Computed values

Q: What does r2SCAN meta-GGA give for BaP2B2O7 (R-3m, No. 166)?
A: The formation energy is -2.48 eV per atom.

Q: What does HSE06 hybrid DFT give for the Ta-V compound Ta2V3 (Fmmm, No. 69)?
A: The formation energy is 0.03 eV per atom.

Q: What does DFT (PBEsol) give for BaSnSSe (Pmm2, No. 25)?
A: The formation energy is -1.24 eV per atom.

Task: estimate the HSE06 hybrid DFT result for the Hf-Fe-Co-Al compound Hf2FeCoAl8 (I4/mmm, No. 139).
Answer: formation energy -0.26 eV per atom

Q: What does DFT-LDA give for the Ag-Cu compound AgCu (Amm2, No. 38) (remark: doubtful: it includes the strain energy of another functional's geometry)?
A: The formation energy is 0.41 eV per atom.

Task: estimate the HSE06 hybrid DFT result for YScInN3 (yttrium scandium indium nitride) (P2/m, No. 10).
Answer: formation energy -1.17 eV per atom

Q: What does r2SCAN+SOC give for Cs4Cu3Ag (Pmm2)?
A: The formation energy is 0.28 eV per atom.

Task: estimate the r2SCAN meta-GGA result for Cd2ZnS2Te (P3m1, No. 156).
Answer: formation energy -0.66 eV per atom

Task: estimate the PET-MAD-S 1.6 (machine-learned potential) result for InGa4P2As3 (R3m, No. 160).
Answer: formation energy -0.44 eV per atom

Task: estimate the HSE06 hybrid DFT result for LiAgTe (lithium silver telluride) (F-43m, No. 216).
Answer: formation energy -0.69 eV per atom

Task: estimate the PET-OMat-S (machine-learned potential) result for Ag4SiGeS6 (Cm, No. 8).
Answer: formation energy -0.28 eV per atom

Task: estimate the PET-OMAD-S (machine-learned potential) result for the La-Ag-Mg-In compound LaAgMg4In (P4/mmm, No. 123).
Answer: formation energy -0.21 eV per atom

Task: estimate the DFT (PBEsol) result for BaV2F6 (barium vanadium fluoride) (P-31m, No. 162) (remark: not the ground state).
Answer: formation energy -2.87 eV per atom

Task: estimate the rev-vdW-DF2 result for Si2GeSn (Pmm2).
Answer: formation energy 0.11 eV per atom

Q: What does OFR2 give for Ti2Zr2GeSi (P4mm, No. 99) (remark: doubtful: it includes the strain energy of another functional's geometry)?
A: The formation energy is -0.45 eV per atom.

Task: estimate the PBEsol+D3(BJ) result for Zn5S3Te2 (C2, No. 5) (remark: doubtful: it includes the strain energy of another functional's geometry).
Answer: formation energy -0.61 eV per atom

Q: What does DFT (PBEsol) give for the Fe-Pd-Al compound FePd3Al4 (P4/mmm, No. 123)?
A: The formation energy is -0.77 eV per atom.

Q: What does DFT (PBEsol) give for the Ti-Ni-Ag compound Ti3Ni2Ag3 (P-62m, No. 189)?
A: The formation energy is -0.18 eV per atom.

Q: What does HSE06 hybrid DFT give for the Zr-W-Ni compound Zr2WNi (P4/mmm, No. 123)?
A: The formation energy is -0.06 eV per atom.

Task: estimate the MS-PBEl result for BaSrCa2Zn2Te6 (Amm2).
Answer: formation energy -1.30 eV per atom

Q: What does DFT-LDA give for YSc2S3 (yttrium scandium sulfide) (P-3m1, No. 164)?
A: The formation energy is -2.18 eV per atom.

Q: What does MACE-MPA-0 (machine-learned potential) give for CaBiO2I (Cmcm)?
A: The formation energy is -2.00 eV per atom.

Q: What does vdW-DF3-opt1 give for ScTlS2 (scandium thallium sulfide) (R-3m, No. 166)?
A: The formation energy is -1.54 eV per atom.

Task: estimate the HSE06 hybrid DFT result for La6N4SeS (C2/m, No. 12).
Answer: formation energy -1.69 eV per atom